First-principles data

formula; symmetry; case; method; remark; result
tetragonal NbScSi; No. 129; neutral vacant Sc site (Va_{Sc}), 24-site supercell; GGA-PBEsol; -; density of states within about 0.4 eV of the Fermi level 0.738 states/eV per atom
half-Heusler RuHfSb; -; -; GGA-PBEsol; -; density of states within about 0.4 eV of the Fermi level 1.027 states/eV per atom
hexagonal Zn2NiSr2P3; No. 194; Ba at the Sr position (Ba_{Sr}), sublattice concentration 1/12; DFT-LDA; -; "density of states within about 0.4 eV of the Fermi level 0.378 states/eV per atom; largest spin moment on one atom 0.001 μB"
MnAu5Zn2; Pbam; neutral Au vacancy (site 1 of 3), 32-atom cell; DFT-LDA; -; "density of states within about 0.4 eV of the Fermi level 0.406 states/eV per atom; spin polarisation near the Fermi level -23.22 %; net spin moment of the cell 15.74 μB; largest spin moment on one atom 3.956 μB"
Ni2Pd3AuZn6; I4mm; -; DFT-LDA; doubtful; density of states within about 0.4 eV of the Fermi level 0.293 states/eV per atom
MgAgSn; I4/mmm; Au substituting for Ag, 1 in 10; r²SCAN; -; density of states within about 0.4 eV of the Fermi level 0.338 states/eV per atom
TaNi5; F-43m; -; WC; -; density of states within about 0.4 eV of the Fermi level 0.912 states/eV per atom
rhombohedral Zr2Ti4C5; No. 166; neutral Ti-on-Zr antisite (Ti_{Zr}), 33-site supercell; GGA-PBEsol; -; density of states within about 0.4 eV of the Fermi level 0.475 states/eV per atom